{"compound": "Cr at the [001] Σ13 (510) symmetric tilt grain boundary in bcc Mo", "system": "Mo substitutional site, 3.5 Å off the boundary plane, 1 solute/0.76 nm²", "method": "r2SCAN", "remark": "this method missed its lab check", "dopant or impurity segregation energy, bulk Mo substitutional site as zero (negative if trapped) [eV]": 0.04}
{"compound": "W at the coincidence interface between Mo(110) and bilayer graphene", "system": "interfacial area of 1.12 nm² per solute, 16:22 surface-cell matching, rotated 6.2°, strains of -0.1% and -2.6% applied to the graphene", "method": "RPBE+D4", "remark": "not checked against measurements; an idealized interface, with no sites tried inside the graphene; its dispersion energy is unsure; its electronic state is unsure", "solute segregation energy to the lowest-energy site from a substitutional site in bulk Mo (negative if bound) [eV]": 0.01}